Computed values

HfZr2Rh (#63) was studied in r²SCAN, where its volume-specific absorption cross-section σ_abs/V of a small sphere in H₂O (400–700 nm) equals 14 μm²/μm³ and its volume-specific absorption cross-section σ_abs/V of a small sphere in H₂O (700–1350 nm) equals 3.9 μm²/μm³.
CaY2 (#164) was studied in r²SCAN, where its L* equals 79, its CIE a* equals -2, its b* equals 5 and its C* value in CIELAB color space equals 5.